silicon carbide in #186, S substituting for C at the Si-core basal-plane 30° Shockley partial, 4H polytype, Burgers vector 1/3⟨1-100⟩, line along ⟨11-20⟩, glide plane (0001), core structure: glide set, with its core atoms paired along the line, one defect per 12.3 Å of line by dielectric-dependent r2SCAN hybrid on r2SCAN geometries (remark: the same calculation in r2SCAN missed its lab check in Si) -> dislocation binding energy of the defect with charge +2, positive if attractive 0.85 eV
gallium arsenide in #216, As-site Si in the core of the 30° As-core Shockley partial, Burgers vector 1/6⟨112⟩, line along ⟨110⟩, glide plane (111), core structure: glide set, with its core atoms paired along the line, one defect per 16.0 Å of line by HSE06 on r2SCAN geometries (remark: the same calculation in r2SCAN missed its lab check in Si; includes the potential of a charged line, which depends on the cell) -> dislocation binding energy of the defect with charge -1, positive if attractive 0.64 eV
silicon in #227, substitutional V on the Si site at the 30° Shockley partial dislocation, Burgers vector 1/6⟨112⟩, line along ⟨110⟩, glide plane (111), core structure: glide set, with its core atoms paired along the line, one defect per 15.4 Å of line by r2SCAN (remark: this method missed its lab check; for the charge and state that HSE06 prefers) -> defect–dislocation binding energy at E_F = E_V + 0.14 eV, positive for attraction 0.87 eV, defect–dislocation binding energy at E_F = E_V + 0.73 eV, positive for attraction 0.47 eV
W in Im-3m, interstitial N at the 1/2⟨111⟩ 71° mixed dislocation, Burgers vector 1/2⟨111⟩, line along ⟨111⟩, glide plane (110), one defect per 8.2 Å of line by PBEsol (remark: the same calculation in r2SCAN missed its lab check) -> segregation energy to the dislocation, sign chosen so that positive means attraction 2.10 eV